First-principles data

## ErFeGa5 (space group P4/mmm, tetragonal)
PET-OMat-S (machine-learned potential) results
Voigt–Reuss–Hill shear modulus: 53.44 GPa
Young's modulus (Voigt–Reuss–Hill average): 132.6 GPa
C11: 156.2 GPa
C12: 37.49 GPa
C13: 54.11 GPa
C33: 163.5 GPa

## C8H26Al2N4 (space group P-1, triclinic), under an applied pressure of 3 GPa
GW (G0W0 from r2SCAN) results
calculated bandgap energy: 6.17 eV

## BaCaMnO4 (space group I4mm, tetragonal)
GGA-PBEsol results
compression modulus: 107 GPa

## Zr8Cu2AsP (space group P4/m, tetragonal), under an applied pressure of 10 GPa
GGA-PBEsol results
mean density of states in a window of roughly ±0.4 eV centred on E_F: 0.832 states/eV per atom